IrPt$_2$Al$_3$ (P4/mmm, no. 123) by r2SCAN -> hyperbolic bandwidth 0.00 eV, mean imaginary part of the interband dielectric function from 800 to 2500 nm 21
Y2NiIr (P21/m) by r2SCAN -> hyperbolic bandwidth 0.00 eV, mean imaginary part of the interband dielectric function from 800 to 2500 nm 30
Pd5Ga2Al (Pbam) by r2SCAN -> hyperbolic bandwidth 0.00 eV, mean imaginary part of the interband dielectric function from 800 to 2500 nm 53
Ta$_2$Nb$_3$ (Fmmm, no. 69) by r2SCAN -> hyperbolic bandwidth 0.00 eV, mean imaginary part of the interband dielectric function from 800 to 2500 nm 13
Sr2NiP (R3m) by r²SCAN+rVV10 -> hyperbolic bandwidth 0.64 eV, mean imaginary part of the interband dielectric function from 800 to 2500 nm 16
Ba$_2$Ni$_2$Ge (R-3m, no. 166) by r²SCAN+rVV10 -> hyperbolic bandwidth 0.00 eV, mean imaginary part of the interband dielectric function from 800 to 2500 nm 18
Sc$_5$Pd$_3$ (P6$_3$/mcm, no. 193) by r2SCAN -> hyperbolic bandwidth 0.00 eV, mean imaginary part of the interband dielectric function from 800 to 2500 nm 45
Zr4NiGe (I422) by r2SCAN -> hyperbolic bandwidth 0.00 eV, mean imaginary part of the interband dielectric function from 800 to 2500 nm 49
Ag$_4$Zn$_5$Ga (P4/mmm, no. 123) by r2SCAN -> hyperbolic bandwidth 0.00 eV, mean imaginary part of the interband dielectric function from 800 to 2500 nm 40
Mg$_2$AgAl$_2$ (C2/m, no. 12) by r2SCAN -> hyperbolic bandwidth 0.00 eV, mean imaginary part of the interband dielectric function from 800 to 2500 nm 43
Mg$_8$RhSn$_2$ (Immm, no. 71) by r2SCAN -> hyperbolic bandwidth 0.00 eV, mean imaginary part of the interband dielectric function from 800 to 2500 nm 26
BaAuSnGe2 (I4mm) by r2SCAN -> hyperbolic bandwidth 0.00 eV, mean imaginary part of the interband dielectric function from 800 to 2500 nm 31
LaPd$_4$Cu (P-6m2, no. 187) by r2SCAN -> hyperbolic bandwidth 0.00 eV, mean imaginary part of the interband dielectric function from 800 to 2500 nm 29
Nb$_3$WRe (Cmcm, no. 63) by r2SCAN -> hyperbolic bandwidth 0.00 eV, mean imaginary part of the interband dielectric function from 800 to 2500 nm 43
Ac$_2$RhBr (R-3m, no. 166) by r²SCAN+rVV10 -> hyperbolic bandwidth 0.00 eV, mean imaginary part of the interband dielectric function from 800 to 2500 nm 20
Y$_2$Ni$_3$RhSi$_4$ (P-4m2, no. 115) by r2SCAN -> hyperbolic bandwidth 0.00 eV, mean imaginary part of the interband dielectric function from 800 to 2500 nm 26
SrIrPdSn$_2$ (P4/nmm, no. 129) by r2SCAN -> hyperbolic bandwidth 0.00 eV, mean imaginary part of the interband dielectric function from 800 to 2500 nm 38
AgAu$_7$Ga$_2$Sn$_2$ (I4/mmm, no. 139) by r2SCAN -> hyperbolic bandwidth 0.00 eV, mean imaginary part of the interband dielectric function from 800 to 2500 nm 61
Ca$_2$Pt$_2$In$_3$Ga (Cm, no. 8) by r2SCAN -> hyperbolic bandwidth 0.00 eV, mean imaginary part of the interband dielectric function from 800 to 2500 nm 25
Cu$_{12}$Zn$_3$Ga (P4/mmm, no. 123) by r2SCAN -> hyperbolic bandwidth 0.00 eV, mean imaginary part of the interband dielectric function from 800 to 2500 nm 14
Sr3Ag4Sn2 (C2/m) by r2SCAN -> hyperbolic bandwidth 0.00 eV, mean imaginary part of the interband dielectric function from 800 to 2500 nm 26
TiTa$_5$Mo$_6$ (Immm, no. 71) by r2SCAN -> hyperbolic bandwidth 0.00 eV, mean imaginary part of the interband dielectric function from 800 to 2500 nm 32
ScGa$_2$Al$_6$ (C2/m, no. 12) by r2SCAN -> hyperbolic bandwidth 0.00 eV, mean imaginary part of the interband dielectric function from 800 to 2500 nm 87
Sr$_2$Ni$_3$ (Cmce, no. 64) by r2SCAN -> hyperbolic bandwidth 0.00 eV, mean imaginary part of the interband dielectric function from 800 to 2500 nm 28
Hf$_4$PtZn$_3$ (Pmm2, no. 25) by r2SCAN -> hyperbolic bandwidth 0.00 eV, mean imaginary part of the interband dielectric function from 800 to 2500 nm 44
SrZn$_2$ (P6/mmm, no. 191) by r2SCAN -> hyperbolic bandwidth 0.00 eV, mean imaginary part of the interband dielectric function from 800 to 2500 nm 17
Ti6RhSb2 (P-62m) by r2SCAN -> hyperbolic bandwidth 0.00 eV, mean imaginary part of the interband dielectric function from 800 to 2500 nm 39
Mg2Cu4Zn3 (C2/m) by r2SCAN -> hyperbolic bandwidth 0.00 eV, mean imaginary part of the interband dielectric function from 800 to 2500 nm 21
Hf9InSn2 (P4/mmm) by r2SCAN -> hyperbolic bandwidth 0.00 eV, mean imaginary part of the interband dielectric function from 800 to 2500 nm 48
LaCoGa$_4$ (Cmcm, no. 63) by r2SCAN -> hyperbolic bandwidth 0.00 eV, mean imaginary part of the interband dielectric function from 800 to 2500 nm 42
Y$_3$Cu$_2$Ag$_4$ (C2/m, no. 12) by r2SCAN -> hyperbolic bandwidth 0.00 eV, mean imaginary part of the interband dielectric function from 800 to 2500 nm 43
Rh$_3$Zn$_3$Sb (R-3m, no. 166) by r2SCAN -> hyperbolic bandwidth 0.00 eV, mean imaginary part of the interband dielectric function from 800 to 2500 nm 34